Formula  Case  Method  Remark  Se 3d XPS chemical shift relative to the defect-free host [eV]  Initial-state Se 3d binding-energy shift with respect to the pristine crystal [eV]  Final-state term of the Se 3d CLS (referenced to the defect-free bulk) [eV]
ZnSe  selenium monovacancy, charge +2, atom: Se with 4 Zn at 2.37 to 2.49 Å, 4.0 Å from the defect  r2SCAN ΔSCF  such values missed their lab check, which had only other elements  0.76  0.76  0.00